surface reaction Rh(CH₂CHCH₂)(CO)₂(ads) + O(ads) → Rh(CH₂CHCH)(CO)₂(ads) + OH(ads) on Rh(211) by r2SCAN+rVV10//rev-vdW-DF2 (remark: the same calculation in rev-vdW-DF2 missed its lab check; the slab's lower magnetic state isn't used) => barrier height from the separately adsorbed reactants 1.54 eV
the gas-phase dissociative electron attachment e⁻ + TeO2F → TeOF + O⁻ by r2SCAN-D4//ωB97X-D3(BJ) (remark: not checked against measurements) => 0 K thermochemical limit for the reaction 1.18 eV
a-InGaZnO₄ model prepared by cooling at 270 K/ps, O atom (bonded to 1 In, 1 Ga and 2 Zn at 1.90 to 2.17 Å), quenched structure 2, no defects by r²SCAN (remark: such values missed their lab check; a learned potential made the glass) => ¹⁷O quadrupole coupling constant (C_Q) 2.81 MHz, quadrupole asymmetry parameter η 0.87
W_2 on bare wz-ZnO(10-10), lowest-energy isomer identified, without surface reaction by rev-vdW-DF2 (remark: the same calculation in r2SCAN+rVV10 missed its lab check; rests on an intact structure that is metastable against reacting with the surface) => energy gain per atom on clustering of isolated adatoms (positive if clustering is favourable) 2.07 eV, E_(N−1) + E1 − EN (adsorbed clusters and isolated adatom) 4.14 eV, energy per atom relative to the bulk metal 3.68 eV, Eb = (E_slab + n E_atom − E_cluster/slab)/n 5.05 eV
cation-terminated In₀.₅Ga₀.₅As(001)/Al₂O₃ heterostructure, O vacancy (charge 0; 3.3 Å into the amorphous Al2O3 from the interface; nearest its centre are Al at 1.6 Å, Al at 1.7 Å and Al at 1.7 Å) in a stack by PBEsol on HSE06 geometries (remark: atoms' shifts narrowly missed their lab check; one small model of the interface; the alloy is an ordered stand-in) => initial-state O 1s binding-energy shift caused by the defect (mean over 2 atoms 2.8 Å from the defect's centre, the 2nd highest in value of 3 sorts there) 0.03 eV, change in O 1s binding energy on introducing the defect (initial-state model, single-atom value, highest among 3 kinds of site 2.8 Å from the defect centre) 0.59 eV, defect-induced initial-state Al 2p core-level shift for one atom 2.8 Å from the defect center -0.06 eV, defect-induced initial-state O 1s core-level shift for one atom 2.9 Å from the defect center 0.11 eV, defect-induced initial-state O 1s core-level shift for one atom 3.0 Å from the defect center -0.09 eV, defect-induced initial-state O 1s core-level shift for one atom 3.1 Å from the defect center -0.04 eV
baddeleyite (ZrO₂), S_{O}, on O bonded to 3 Zr at 2.09 Å on average, magnetization 0 μB per cell at charge +6 and 1 μB per cell at charge +5, not the lowest-energy form at charge +6 by r²SCAN (remark: it has rearranged away from the named sites; one charge is never the lowest (negative U); an unsure charge correction; one vibration describes it poorly; the host also self-traps holes; such barriers missed their lab check, and real ones can be far lower) => classical barrier to hole trapping by the defect in charge state +5, from configuration-coordinate curves 1.02 eV
polar Pca2₁ HfO₂ containing Mg on 3.12% of cation sites together with compensating O-site vacancies on 1.56% of O sites, Hf₃₁MgO₆₃ SQS (one configuration), (111) film strained biaxially by +2%, collective polarization reversal, o-t-o path by r²SCAN (remark: not checked against measurements; the tetragonal structure is distorted) => polarization switching barrier 48.9 meV per formula unit, end-point energy difference of the switching path (final minus initial) at fixed dopant arrangement 6.8 meV per formula unit, Ps along c (ΔP/2) 42.7 μC cm⁻²
AlN (wurtzite), Sc content 25% of all cation sites, adjacent basal planes filled in turn by Sc, no applied stress or strain, modeled with an Al₃₆Sc₁₂N₄₈ cell by GGA-PBEsol => cell parameter a 3.199 Å, lattice parameter c 5.119 Å
methylated a-SiO₂ (SiOCH model) with 2.8 Si-CH₃ and 1.4 OH per nm², reaction C-H* + RuO4 → C-(RuO4·H)* at a full inhibitor layer of butanoic acid (bound by nPrCOOH + OH* → C4H7O2* + H2O; 0.7 per nm²), cell footprint 1.45 nm², gas pressure set to 10 Pa by transition-state theory on ωB97M-V//r2SCAN+rVV10 (remark: not checked against measurements; its electronic state is in doubt; one patch of a glass that a learned potential made; the slab may have a lower form; with estimated vibrations) => log10 of the net rate per site in s⁻¹ at 150 °C, ignoring competing reactions -9.6, log10 of the net rate per site in s⁻¹ at 250 °C, ignoring competing reactions -7.7, log10 of the net rate per site in s⁻¹ at 350 °C, ignoring competing reactions -6.4
gaseous Al(NHSi(OSiH3)3)(CH3)2 by ωB97X-D3(BJ) => total dipole moment 1.45 D
bare Mo(110), reaction MoOCl4 → MoOCl3* + Cl* at a full inhibitor layer of acetylacetone (enol) (bound by Hacac → C5H7O2* + ½ H2; 3.3 per nm²), 1.54 nm² cell by r2SCAN+rVV10 (remark: not checked against measurements; an unconfirmed saddle) => energy of the transition state with respect to the separated reactants -1.04 eV
reaction Ru(tmm)(CO)3* → Ru(CO)3* + tmm* on Al-terminated RuAl(100), tmm: trimethylenemethane by r2SCAN+rVV10//rev-vdW-DF2 (remark: the same calculation in rev-vdW-DF2 missed its lab check; DFT didn't follow the whole path) => reaction barrier measured from the adsorbed reactant 0.34 eV, transition-state energy referenced to the vapor-phase reactant -1.19 eV
3-layer stack of H-MoTe2 in AbA BcB CaC stacking, anions in capital letters, lowest plane first, field D/ε0 applied along the stacking axis, positive bottom to top, atoms not allowed to move, steps give the vacuum over the slab relative to that under it, omitting the drop the field alone would produce by r2SCAN+rVV10 (remark: not checked against measurements) => electrostatic potential step Δφ at 2 V/nm 3669.4 mV
the reaction Al(EtCp)I2* → Al(EtCp)I* + I* on Al/Co-terminated CoAl(110) by r2SCAN+rVV10//rev-vdW-DF2 (remark: the same calculation in rev-vdW-DF2 missed its lab check; a bond is so stretched that an adsorbate may be little more than its pieces; the barrier may be far too high, as the path may not begin at the reactant's lowest pose; the slab's lower magnetic state isn't used) => reaction barrier measured from the adsorbed reactant 0.74 eV
amorphous indium gallium zinc oxide with an atomic ratio of In:Ga:Zn = 2:1:2, O atom (bonded to 2 In, 1 Ga and 1 Zn; 3.96 Å from the defect) at interstitial H (charge +1; as a hydroxyl; nearest metals Ga at 2.3 Å, Zn at 2.4 Å, Ga at 2.5 Å, Ga at 2.9 Å and In at 3.3 Å) by r²SCAN (remark: such values missed their lab check; a learned potential made the glass; includes a lasting rearrangement of the glass) => ¹⁷O quadrupole coupling constant (C_Q) -1.44 MHz, quadrupole asymmetry parameter η 0.17
gaseous NiHI, name: hydridoiodonickel by binary-encounter-Bethe (BEB) theory on Hartree-Fock orbitals with an ωB97M-V threshold (remark: not checked against measurements; Hartree-Fock's electronic state may differ from DFT's) => Maxwell-averaged electron ionisation rate coefficient ⟨σv⟩ at Te = 2 eV 5.6e-16 m³/s, Maxwell-averaged electron ionisation rate coefficient ⟨σv⟩ at Te = 3 eV 3.8e-15 m³/s, Maxwell-averaged electron ionisation rate coefficient ⟨σv⟩ at Te = 5 eV 2e-14 m³/s, Maxwell-averaged electron ionisation rate coefficient ⟨σv⟩ at Te = 10 eV 8.3e-14 m³/s
one K atom on free-standing monolayer h-BN with a single B vacancy whose 3 rim atoms are replaced by O, as adsorbed by r2SCAN+rVV10 => net atomic charge of K from Bader analysis 0.26 e, Hirshfeld spin population of K, N↑ − N↓ 0.66 μB, total magnetic moment 1 μB, shortest K–O distance d_min 2.82 Å
TaCl₅ on the Si-terminated (10-12) surface of TaSi₂ by rev-vdW-DF2 => d_min(Ta–Si), adsorbate Ta to surface Si 2.55 Å, shortest tantalum-tantalum bond from adsorbate to surface 3.33 Å, d_min(Cl–Si), adsorbate Cl to surface Si 2.21 Å, d_min(Cl–Ta), adsorbate Cl to surface Ta 2.50 Å, longest Ta-Cl bond length in the adsorbate 2.74 Å
OH-terminated m-HfO₂(001) (7.6 bridging OH nm⁻²), C atom (in C8H25HfN4; bonded to 3 H and N; C-N 1.45 Å; one of 6 alike) of reacted Hf(NMe2)4 (turned into C8H25HfN4 (with H from the slab, on Hf and O)), θ = 0.95 nm⁻² by HSE06 ΔSCF on r2SCAN+rVV10 geometries (remark: its lab check passed, but had no case like this; other products may be lower) => C 1s binding energy (referenced to the vacuum level of the adsorbate-free surface, calibrated to one measured line) 291.08 eV
bare Si(001) slab with the (2×1) reconstruction, band of the Si-H stretch of SiH bonded to three Si (one mode per cell) at the reacting site after the step NH3(g) → NH2* + H* (at the two atoms of one dimer (bare Si and bare Si)), A_cell = 2.4 nm² by GGA-PBEsol (remark: the product may have lower forms) => avg. bond length (stretching bonds) 1.507 Å
Ru substituting for one Ni atom at a depth of 1.6 Å in Ni/Si-terminated NiSi(010), c > a > b cell setting by RPBE on rescaled rev-vdW-DF2 geometries (remark: the same calculation in rev-vdW-DF2 missed its lab check on pure metals) => incorporation energy of Ru in place of Ni with respect to crystalline Ru and ferromagnetic crystalline Ni -0.02 eV, solute segregation energy (zero at the corresponding site 5.0 Å deep, negative where this site is more stable) -0.03 eV
Hg₃Tl (No. 221) by GGA-PBEsol => unit-cell edge length a 4.651 Å; vs expt.: a = 4.66 Å (L1_2)
one Bi atom on free-standing graphene with a six-atom hole (one ring) whose 6 rim atoms are replaced by O by r2SCAN+rVV10 (remark: this method missed its lab check; the top is a crossing of two electronic states) => energy at the penetration transition state, referenced to the free atom 1.14 eV, transition-state energy of through-layer migration, bulk bismuth as reference 3.69 eV, transition-state energy for passing through the sheet, relative to an adatom on the pristine sheet 1.32 eV
bare bixbyite In₂O₃(111) surface, ligand transfer O* + COF2 → O-COF* + F*, which hands F to a top In atom (originally bonded to 5 O), A = 1.78 nm² per surface cell by r2SCAN+rVV10 => F-In distance of the newly formed bond in the product 2.01 Å, C-O distance of the newly formed bond in the product 1.31 Å
C49 ZrSi₂, r2SCAN-relaxed structure, c < a < b by HSE06 + Boltzmann transport with a constant relaxation time (remark: the same calculation in r2SCAN missed its lab check on Hall coefficients for a constant mean free path; a component's sign depends on the scattering that is assumed; so anisotropic that a polycrystal's value can lie far from the mean) => 295 K ordinary Hall coeff. (low field, B along a, − for electrons, + for holes) -15.5 ×10⁻¹⁰ m³/C, ordinary low-field Hall coefficient RH for B ∥ b at 295 K (negative for electrons) -1.17 ×10⁻¹⁰ m³/C, 295 K low-field ordinary Hall coefficient (B along c, electrons negative, holes positive) -19.8 ×10⁻¹⁰ m³/C, direction-averaged initial slope dρ_H/dB of the ordinary Hall resistivity at 295 K (negative if electron-like) -12.1 ×10⁻¹⁰ m³/C
adsorbate-free amorphous Al₂O₃, reaction MoO2Cl2 → MoO2Cl* + Cl* at a full inhibitor layer of (dimethylamino)trimethylsilane (bound by SiMe3(NMe2) → SiC4H12N* + CH3*; 0.9 per nm²), slab cell with a surface area of 1.11 nm² by HSE06-D3(BJ)//r2SCAN+rVV10 (remark: not checked against measurements; one patch of a glass that a learned potential made) => energy of the transition state with respect to the separated reactants -0.35 eV, activation energy from the adsorbed state 1.27 eV, reaction energy from the separated reactants to the adsorbed products -1.22 eV
oxygen vacancy with incorporated hydrogen near the interface between amorphous HfO₂ and the amorphous In₃GaZn₂O₈ beneath it, a-HfO₂ side of interface 1, d = 0.8 Å by HSE (remark: one site in one model; the passivant doesn't stay bonded at the defect; the defect moves or rebonds away from this site) => total spin magnetisation in charge state +3 0.00 μB, shortest bond length of the H atom, to O, charge state +3 0.979 Å, IAO charge of the H atom, charge state +3 0.40 e
HfZrO₄ (No. 7), Co_{Hf}, M_tot = 4 μ_B at q = -1, M_tot = 3 μ_B at q = -2 by r2SCAN + one-dimensional multiphonon theory with HSE06 coupling (remark: a real capture probably passes through an excited state; the host also self-traps holes; from an extrapolated curve; other routes probably dominate; depends on where the coupling is taken; such values missed their lab check badly, and real capture can be far faster) => direct non-radiative multiphonon capture cross-section for holes at 300 K, defect initially in charge state -2 7.1e-15 cm²
tetragonal P42/nmc HfO₂ with La substituting 6.25% of the cation sites and F substituting 3.12% of the anion sites, stress-free, Hf₃₀La₂O₆₂F₂ SQS supercell, one configuration by GGA-PBEsol (remark: the same calculation in r2SCAN+rVV10 missed its lab check; the tetragonal cell is distorted, and is tetragonal only on average; linear only in small fields; functionals disagree widely) => direction-averaged clamped-strain static permittivity 34.4, smallest principal component of the clamped static dielectric tensor 19.4, middle eigenvalue of the static dielectric tensor at fixed strain 36.6, largest principal static relative permittivity ε^S 47.1
amorphous Si3N4 with 4.3 NH2 and 4.3 NH per nm², reaction N-H* + SiH3(NSi2H6) → N-SiH2(NSi2H6)* + H2, 1.16 nm² cell, gas at 10 Pa by transition-state theory on r2SCAN+rVV10 (remark: this method missed its lab check on sticking probabilities; a lower path may exist; an unconfirmed saddle; its edge-sharing tetrahedra may be unusually reactive; one patch of a glass that a learned potential made; the slab has a lower form; with estimated vibrations) => Ea(from adsorbed state, 250 °C) in the Arrhenius rate law 0.88 eV, log10(ν / s⁻¹) of the reaction out of the adsorbed state at 250 °C 12.1, log10 of the first-order rate constant for reaction of the adsorbed species, in s⁻¹, at 250 °C 3.6, base-10 logarithm of the reverse rate coefficient in s⁻¹ at 250 °C -2.2, log10 of the reaction probability per impingement at T = 250 °C -8.3
wurtzite Al₀.₇₅Sc₀.₂₅N doped with Be on 18.8% of cation sites and charge-compensated by vacancies on 6.25% of the N sites, single-domain, fully relaxed Al₂₇Sc₁₂Be₉N₄₅ supercell, one special quasi-random structure by r2SCAN+rVV10 (remark: not checked against measurements) => piezoelectric tensor element e33 2.55 C/m², piezoelectric tensor element e31 -0.62 C/m², piezoelectric tensor element e15 -0.11 C/m², e31,f piezoelectric coefficient of a substrate-clamped film -2.34 C/m²
gas-phase dissociation GeMe(NH2)2⁺ → GeMe(NH2) + NH2⁺ by ωB97M-V//ωB97X-D3(BJ) (remark: not checked against measurements) => ΔE of dissociation at 0 K 7.08 eV